{"compound": "LaYGa2Al2 (11-20)", "space_group": "P-3m1", "system": "film thickness 8.6 Å", "method": "PET-MAD-S 1.6 (machine-learned potential)", "surface energy [J/m²]": 1.37}
{"compound": "NbVB (100)", "space_group": "I4/mmm", "system": "film thickness 6.6 Å", "method": "r2SCAN+D3(BJ)", "surface energy [J/m²]": 3.91}
{"compound": "Y2AuCuSi2 (11-20)", "space_group": "P-6m2", "system": "film thickness 6.3 Å", "method": "r2SCAN+SOC", "remark": "doubtful: it includes the strain energy of another functional's geometry", "surface energy [J/m²]": 1.64}
{"compound": "TiIrZn2 (110)", "space_group": "F-43m", "system": "film thickness 10.8 Å", "method": "r2SCAN+SOC", "remark": "doubtful: the cell's symmetry or starting geometry may have kept it from a lower structure", "surface energy [J/m²]": 1.71}
{"compound": "Cs2ThCl6 (111)", "space_group": "Fm-3m", "system": "film thickness 6.2 Å", "method": "r²SCAN", "surface energy [J/m²]": 0.06}
{"compound": "ZnO", "space_group": "I4cm", "system": "(110) surface, 4.5 Å film", "method": "GGA-PBEsol", "surface energy [J/m²]": 1.08}
{"compound": "YMn2B2 (100)", "space_group": "I4/mmm", "system": "film thickness 5.1 Å", "method": "PET-OMat-S (machine-learned potential)", "surface energy [J/m²]": 2.31}
{"compound": "Mg2Cd3S3Se2 (11-20)", "space_group": "R3m", "system": "film thickness 6.2 Å", "method": "PBEsol+D3", "remark": "doubtful: it includes the strain energy of another functional's geometry", "surface energy [J/m²]": 0.69}
{"compound": "Ta2Pd", "space_group": "Fmmm", "system": "(001) surface, 12.8 Å film", "method": "MS0", "remark": "doubtful: it includes the strain energy of another functional's geometry", "surface energy [J/m²]": 3.49}
{"compound": "Ba2AuN (11-20)", "space_group": "R3m", "system": "film thickness 7.9 Å", "method": "r2SCAN+D4", "surface energy [J/m²]": 0.43}
{"compound": "CaLaPt4In2 (11-20)", "space_group": "P-6m2", "system": "film thickness 6.9 Å", "method": "GGA-PBEsol", "surface energy [J/m²]": 1.12}
{"compound": "Na3BrI2 (110)", "space_group": "I4/mmm", "system": "film thickness 12.6 Å", "method": "r²SCAN", "surface energy [J/m²]": 0.12}
{"compound": "YScRhPt (110)", "space_group": "P4mm", "system": "film thickness 9.4 Å", "method": "HSE", "remark": "doubtful: it includes the strain energy of another functional's geometry", "surface energy [J/m²]": 1.20}
{"compound": "Ti3Al7 (110)", "space_group": "C2/m", "system": "film thickness 3.7 Å", "method": "r2SCAN+rVV10", "remark": "doubtful: it includes the strain energy of another functional's geometry", "surface energy [J/m²]": 2.02}
{"compound": "NaLiTa2S4 (11-20)", "space_group": "P-3m1", "system": "film thickness 8.3 Å", "method": "GGA-PBEsol", "surface energy [J/m²]": 1.62}
{"compound": "In3Ga2P3Sb2 (010)", "space_group": "Cm", "system": "film thickness 6.3 Å", "method": "GGA-PBEsol", "surface energy [J/m²]": 0.60}
{"compound": "Pb2CdSeTe2 (110)", "space_group": "C2/m", "system": "film thickness 8.3 Å", "method": "GGA-PBEsol", "surface energy [J/m²]": 0.25}
{"compound": "ilmenite-type MgGeO3 (10-11)", "system": "film thickness 12.3 Å", "method": "vdW-DF-cx", "remark": "doubtful: it includes the strain energy of another functional's geometry", "surface energy [J/m²]": 1.93}
{"compound": "Pd3Bi (100)", "space_group": "Pmma", "system": "film thickness 7.0 Å", "method": "GGA-PBEsol", "surface energy [J/m²]": 1.08}
{"compound": "CaCu2In (001)", "space_group": "Pmma", "system": "film thickness 21.5 Å", "method": "r²SCAN", "surface energy [J/m²]": 0.69}
{"compound": "YCoRuGe2 (100)", "space_group": "I-4m2", "system": "film thickness 6.1 Å", "method": "HSE", "remark": "doubtful: it includes the strain energy of another functional's geometry", "surface energy [J/m²]": 2.10}
{"compound": "Na5HCl4", "space_group": "I4/mmm", "system": "(100) surface, 7.8 Å film", "method": "WC", "surface energy [J/m²]": 0.36}
{"compound": "Cd2HgS3 (11-20)", "space_group": "P3m1", "system": "film thickness 6.2 Å", "method": "r²SCAN", "surface energy [J/m²]": 0.41}
{"compound": "Au (0001)", "space_group": "R-3m", "system": "film thickness 4.8 Å", "experiment": "Au (Fm-3m): mean surface energy 1.35 J/m² (solid-vapor interface)", "method": "rev-vdW-DF2", "remark": "doubtful: it includes the strain energy of another functional's geometry", "surface energy [J/m²]": 1.04}